1. gas-phase reaction HfCl3(NiPr2) → HfCl3(NHiPr) + propene: transition-state theory on r2SCAN-D4//PBE0-D3(BJ) (remark: not checked against measurements) log10 of the high-pressure rate constant in s⁻¹ (200 °C) -13.9, log10 of the high-pressure rate constant in s⁻¹ (300 °C) -9.0, log10 of the high-pressure rate constant in s⁻¹ (400 °C) -5.5
2. reaction 1/2 [RuCl2(CO)3]2(g) + 1/3 B2H6(g) → Ru(s) + 2/3 BCl3(g) + 3 CO(g) + H2(g): ωB97M(2) with measured sublimation enthalpies (remark: the same calculation in ωB97M-V missed its lab check) reaction enthalpy at 298 K 1.57 eV
3. surface reaction SiCH3* + H* → CH4* + Si* on the Co/Si-terminated CoSi(100) surface: harmonic transition-state theory on RPBE//rev-vdW-DF2 log10 of the forward rate constant in s⁻¹ (200 °C, per site at unit coverages) -3.8, log10 of the forward rate constant in s⁻¹ (300 °C, per site at unit coverages) -0.8, log10 of the forward rate constant in s⁻¹ (400 °C, per site at unit coverages) 1.4, log10 of the backward rate constant in s⁻¹ (300 °C, per site at unit coverages) -1.9
4. gas-phase abstraction Ni(dmap)2 + OH → Ni(CH3N(CH3)CH2CH(CH2)O)(dmap) + H2O, dmap: 1-dimethylamino-2-propoxide: transition-state theory with Eckart tunneling on PBE0-D3(BJ)//ωB97X-D3(BJ) (remark: not checked against measurements; overstated, as the saddle lies below the reactants) log10 of the rate constant in cm³ molecule⁻¹ s⁻¹ (100 °C, high-pressure limit) -9.6, log10 of the rate constant in cm³ molecule⁻¹ s⁻¹ (200 °C, high-pressure limit) -10.2, log10 of the rate constant in cm³ molecule⁻¹ s⁻¹ (300 °C, high-pressure limit) -10.7, log10 of the rate constant in cm³ molecule⁻¹ s⁻¹ (400 °C, high-pressure limit) -11.0
5. otherwise clean GaAs(110) surface, reaction CH3* + H* → CH4(g) (recombinative desorption) at two top atoms that surface each other across a trough (Ga-CH3 and As-H), 1.35 nm² slab cell: r2SCAN+rVV10 (remark: not checked against measurements) reaction energy (to the separated products) -0.57 eV, reaction energy (to the adsorbed products, before desorption) -0.75 eV, desorption energy of the gaseous product 0.18 eV
6. polar orthorhombic (Pca21) ZrO2 with La on 6.25% of the cation sites and Mo on 3.12% of the cation sites, stress-free, one quasi-random Zr29La2MoO64 cell: r²SCAN (remark: not checked against measurements) Hill bulk modulus 169 GPa, Hill shear modulus 88 GPa
7. CN on Se's site in free-standing monolayer 2H-MoSe2: HSE (remark: such sites, shapes and spins missed their lab check) net spin moment (charge +1) 0.0 μB, net spin moment (charge 0) 1 μB, net spin moment (charge -1) 2 μB
8. isolated neutral F–Bi atom pair, lowest-energy state found, with respect to the isolated atoms: scalar-relativistic PBE0 (remark: not checked against measurements; lacks spin-orbit coupling, which matters here) interaction energy (1.5 Å apart) 3.378 eV, interaction energy (1.6 Å apart) -0.060 eV, interaction energy (1.8 Å apart) -3.173 eV
9. GaN in P6_3mc, B4 structure, fully relaxed (pure) shear in the (11-22)[11-2-3] system: r²SCAN (remark: on a k-mesh that may miss the band edges) computed band gap (at 17.5% shear strain) 1.87 eV, computed band gap (at 21% shear strain) 1.82 eV, computed band gap (at 23.2% shear strain) 1.82 eV, computed band gap (at 24.5% shear strain) 1.84 eV, computed band gap (at 26.2% shear strain) 1.89 eV, computed band gap (at 28% shear strain) 1.95 eV
10. Mg in place of one Ir atom 0.3 Å below the Al/Ir-terminated IrAl(110) surface: rev-vdW-DF2 height of Mg above the clean surface's top atoms 0.44 Å, displacement of Mg from the lattice site 0.69 Å, distance from Mg to the nearest Ir 2.81 Å, distance from Mg to the nearest Al 2.86 Å, Bader charge of Mg 1.39 e, largest displacement of a host atom 0.28 Å
11. hexagonal La2O3 in P-3m1, manganese at the lanthanum position, spin-polarized, total moment 1 μB at charge state +3 and 2 μB at charge state +2: HSE (remark: the spin is unsure; may be a broken-symmetry spin state; the host itself traps this carrier about as well) transition level above valence band (+3/+2) 0.49 eV, transition level below conduction band (+3/+2) 4.75 eV
12. the reaction SiFCH3* → SiCH3* + F* on Si-terminated MnP-type RhSi(011) (axes b < a < c): r2SCAN+rVV10//rev-vdW-DF2 (remark: the same calculation in rev-vdW-DF2 missed its lab check) activation barrier from the adsorbed reactant 0.43 eV
13. amorphous InGaZnO4, O atom (bonded to 2 Ga and 1 Zn at 1.81 to 2.08 Å), defect-free, quenched sample 5: LAK on r2SCAN geometries (remark: such values missed their lab check; a learned potential made the glass) quadrupole coupling C_Q of ¹⁷O 3.17 MHz
14. BN in F-43m, ISF lying in the (111) plane, p-type, carrier concentration 2×10²⁰ cm⁻³: PBEsol on r2SCAN geometries (remark: not checked against measurements) fault energy 176 mJ/m²
15. β-Si3N4(0001) with 6.0 NH2 and 6.0 NH per nm², band of the antisymmetric C-H stretch of CH3 bonded to N (the 3rd highest in wavenumber of 3 such; 4 modes per cell) at the reacting site after the step N-H* + HfCp(NMe2)3 → N-Hf(C5H5)(NMe2)2* + HNMe2, 1.5 nm² cell: rev-vdW-DF2 (remark: the product may have lower forms) mean length of the stretching bonds 1.111 Å
16. gas-phase dissociative electron attachment e⁻ + Mo(SiMe3)F5 → Mo(SiMe3)F4⁻ + F: ωB97M-V//ωB97X-D3(BJ) (remark: not checked against measurements; the neutral has a lower form) thermochemical threshold energy at 0 K 0.68 eV
17. aluminum-doped HfO2 in the polar Pca2_1 phase, Al on 18.8% of cation sites with compensating V_O on 4.69% of O sites, fully relaxed, one Hf26Al6O61 SQS, uniform shift-across (SA) switching path through Pbcm, O passing through the cation planes: r²SCAN (remark: not checked against measurements; the polar phase is strongly distorted) switching barrier 171.1 meV per formula unit, energy of the reversed state relative to the start, with the dopants left in place -20.6 meV per formula unit, spontaneous polarization (half the charge switched along c) 88.3 μC/cm²
18. amorphous In-Ga mixed oxide with a molar In-to-Ga ratio of 3:1, In atom (bonded to 6 O; 3.90 Å from the defect) at interstitial H (charge -1; as H on metal; nearest metals Ga at 1.5 Å, Ga at 3.0 Å, In at 3.0 Å, Ga at 3.1 Å and Ga at 3.2 Å): HSE06 on r2SCAN geometries (remark: such values missed their lab check, which had only other elements; a learned potential made the glass; usually not the lowest form at this charge) quadrupole coupling C_Q of ¹¹⁵In 131 MHz
19. Cu3Au-type ScIr3: r²SCAN (remark: not checked against measurements) ballistic conductance per area (across the (001) plane) 1.19 ×10¹⁵ S/m², ballistic conductance per area (across the (110) plane) 1.19 ×10¹⁵ S/m², ballistic conductance per area (across the (111) plane) 1.18 ×10¹⁵ S/m², ballistic conductance per area (mean over all planes) 1.19 ×10¹⁵ S/m²
20. amorphous hydrogenated silicon carbonitride (a-SiCN:H) containing 39 at.% hydrogen (Si36N22C28H54 model), reaction Si-C + H2O → Si-OH + H-C of one molecule with one Si-C bond, one 1.91 Å bond chosen for a low-energy saddle point, first shell 1 N + 3 C around the attacked Si and 4 Si around the leaving C, whose remaining bonds make angles of 99°, 102° and 108° with that bond: rev-vdW-DF2 on r2SCAN+rVV10 geometries (remark: barely checked against measurements; the glass is a bond-switching model; other bonds change too; probably about 0.2 eV too low, to judge by coupled cluster on molecules; the highest of 3 saddles) transition-state energy (relative to the free gas and the empty glass) 0.83 eV, activation barrier (from the molecule's lowest state beside the bond) 1.00 eV
21. Ni at the Σ3 (112)[1-10] symmetric tilt grain boundary in fcc Cu, substituting for Cu, 6.39 solute atoms per nm²: r2SCAN + Landauer transport (remark: this method missed its lab check on pure metals' clean boundaries; the solute hardly binds there; the solute's site lies off the boundary plane; may not be converged) specific resistance added to the clean boundary's 0.084 fΩ m², specific resistance 0.189 fΩ m², mean electron reflection probability 17.6 %, Landauer conductance per area 0.9291 ×10¹⁵ S/m²
22. Pt(MeCp)Me3 adsorbed on bare NiAl(110), coverage 1.08 per nm², intact: r2SCAN+rVV10 (remark: this method missed its lab check) adsorption energy (negative if bound) -0.71 eV
23. clean Rh(111), Zr atom (bonded to 4 N, and to 3 Rh of the surface) of intact adsorbed Zr(NMe2)4, at a coverage of 1.01/nm²: RPBE ΔSCF on r2SCAN+rVV10 geometries (remark: not checked against measurements; less sure for a transition metal in a compound) core-level Zr 3d5/2 binding-energy shift (relative to Zr bonded to 4 N in gaseous Zr(NMe2)4, after adding the adsorbate-free surface's work function) -0.18 eV
24. pristine monoclinic HfO2(-111), C atom (bonded to 3 H and Ga; C-Ga 1.96 Å) of intact adsorbed GaMe3, at a coverage of 0.76/nm²: HSE06 ΔSCF on r2SCAN+rVV10 geometries (remark: its lab check passed, but had no case like this) core-level C 1s binding energy (from the vacuum level of the adsorbate-free surface, calibrated to one measured line) 288.37 eV